Simulation summary

Within DFT (r2SCAN), FeW (Cmmm, No. 65) is found to have a volume of 13 Å³/atom.
Within DFT (r2SCAN), CuCoWTi (Pmmm, No. 47) (uniaxial strain ε = -1% along [001]) is found to have a lowest optical phonon at the zone centre (negative if imaginary) of 134.5 cm⁻¹.
Pd2B (Pnnm, No. 58) (uniaxial strain ε = +1% along [001]) was studied in DFT (r2SCAN) (remark: without LO-TO splitting), where its highest zone-center phonon equals 564 cm-1.
indium(I) bromide (Cmcm, No. 63) was studied in DFT (PBEsol), where its highest zone-centre vibration of the computed cell equals 99.69 cm⁻¹.
Within MACE-MPA-0+D3(BJ) (machine-learned potential), Zn2Be3O5 (R3m, No. 160) (remark: without LO-TO splitting) is found to have a highest zone-center phonon of 976 cm-1.
Within MACE-MPA-0 (machine-learned potential), Pt4Nb3 (I4/mmm, No. 139) is found to have a bulk modulus of 197 GPa.
Ca2NiPd (Fm-3m) (on the lattice of Ca2PtPd) was studied in DFT (PBEsol) (remark: doubtful), where its magnetic moment equals 0.0 μB/atom.
Au3O2 (R-3m) was studied in DFT (r2SCAN), where its density of states within about 0.4 eV of the Fermi level equals 0.406 states/eV per atom.